First-principles data

Within r2SCAN meta-GGA, intermetallic CaYLi2Pb2 (P-3m1) is found to have a ρ_calc of 6.157 g/cm^3, a ⟨d_NN⟩ of 2.969 angstrom, an a of 4.810 angstrom, a c-axis lattice parameter of 7.501 angstrom and an average Pb-site bond length (3 nearest neighbors) of 2.777 angstrom.
Within GGA-PBEsol, Pt4Co4Al (I4/mmm) is found to have a ρ_calc of 14.89 g/cm^3, a ⟨d_NN⟩ of 2.530 angstrom, an a of 7.897 angstrom, a c-axis lattice parameter of 3.730 angstrom and an average Al-site bond length (12 nearest neighbors) of 2.620 angstrom.
Within GGA-PBEsol, UPt4B (P6/mmm) is found to have a ρ_calc of 18.00 g/cm^3, a ⟨d_NN⟩ of 2.434 angstrom, an a of 5.348 angstrom, a c-axis lattice parameter of 7.666 angstrom and an average first-shell bond length around the Pt site of 2.471 angstrom.
Within HSE06 hybrid DFT, the magnesium tin selenide MgSn2Se3 (C2/c) is found to have a ρ_calc of 5.460 g/cm^3, a ⟨d_NN⟩ of 2.836 angstrom, an a of 7.233 angstrom, a cell parameter along the b axis of 12.44 angstrom, a c-axis lattice parameter of 7.132 angstrom and a β angle of the conventional unit cell of 109.1 degrees.
Within r2SCAN meta-GGA, Mg8Pt4Pd2LiZn (P2/m) is found to have a ρ_calc of 8.250 g/cm^3, a ⟨d_NN⟩ of 2.716 angstrom, an a of 7.744 angstrom, a cell parameter along the b axis of 4.464 angstrom, a c-axis lattice parameter of 7.779 angstrom and a β angle of the conventional unit cell of 109.4 degrees.
Within r2SCAN meta-GGA, the lead zinc sulfide Pb2Zn5S7 (R3m) is found to have a ρ_calc of 4.994 g/cm^3, a ⟨d_NN⟩ of 2.425 angstrom, an a of 3.872 angstrom, a c-axis lattice parameter of 74.18 angstrom and an average Pb-site bond length (4 nearest neighbors) of 2.819 angstrom.
Within r2SCAN+rVV10, Nb2ReS3Se3 (Cm) is found to have a ρ_calc of 6.459 g/cm^3, a ⟨d_NN⟩ of 2.467 angstrom, an a of 12.76 angstrom, a cell parameter along the b axis of 3.326 angstrom, a c-axis lattice parameter of 9.989 angstrom and a β angle of the conventional unit cell of 121.2 degrees.
Pu4SeS3 (Pm-3m) (biaxially strained by +2.4% in the (001) plane) was studied in GGA-PBEsol, where its ρ_calc equals 10.52 g/cm^3, its ⟨d_NN⟩ equals 2.785 angstrom, its minimum first-shell distance around Pu equals 2.785 angstrom, its longest Pu–neighbour distance in the first coordination sphere equals 2.856 angstrom and its lattice strain perpendicular to the (001) planes equals -0.136 %.
Cd3Hg3TeS3Se2 (Cm) was studied in r2SCAN meta-GGA, where its ρ_calc equals 6.459 g/cm^3, its ⟨d_NN⟩ equals 2.603 angstrom, its a equals 18.71 angstrom, its cell parameter along the b axis equals 4.321 angstrom, its c-axis lattice parameter equals 8.628 angstrom and its β angle of the conventional unit cell equals 103.3 degrees.
Within r2SCAN meta-GGA, Sr2Mo2CP2 (C2/m) is found to have a ρ_calc of 5.194 g/cm^3, a ⟨d_NN⟩ of 2.346 angstrom, an a of 11.57 angstrom, a cell parameter along the b axis of 3.911 angstrom, a c-axis lattice parameter of 7.313 angstrom and a β angle of the conventional unit cell of 121.5 degrees.
Within rVV10, the titanium vanadium sulfide TiVS4 (P-3m1) is found to have a ρ_calc of 3.365 g/cm^3, a ⟨d_NN⟩ of 2.413 angstrom, an a of 3.363 angstrom, a c-axis lattice parameter of 11.44 angstrom and an average Ti-site bond length (6 nearest neighbors) of 2.427 angstrom.
Within r2SCAN meta-GGA, intermetallic IrGa (Pnma) is found to have a ρ_calc of 14.41 g/cm^3, a ⟨d_NN⟩ of 2.521 angstrom, an a of 5.391 angstrom, a cell parameter along the b axis of 4.030 angstrom, a c-axis lattice parameter of 5.559 angstrom and an average Ga-site bond length (6 nearest neighbors) of 2.578 angstrom.